{"compound": "Co(PF3) adsorbed on Si-terminated CoSi2(111)", "method": "rev-vdW-DF2", "remark": "this method missed its lab check", "formation energy (against Co(s), HF(g), PH3(g) and H2(g)) [eV]": -3.41}
{"compound": "amorphous InGaZnO_x (In/Ga/Zn molar ratio 4/2/3)", "system": "O atom (bonded to 2 In and 2 Zn; 3.70 Å from the defect) at an O vacancy holding two H (charge 0; as two H on metals; the missing O was bonded to 3 In and 1 Zn; nearest metals Zn at 2.1 Å, In at 2.2 Å, In at 2.3 Å, In at 2.5 Å and Zn at 3.1 Å)", "method": "r²SCAN", "remark": "not checked against measurements; a learned potential made the glass; with the core hole its sign may differ", "initial-state O 1s binding-energy shift (relative to its element's mean in the defect-free film) [eV]": -0.37, "initial-state O 1s binding-energy shift (relative to the same atom without the defect) [eV]": 0.14}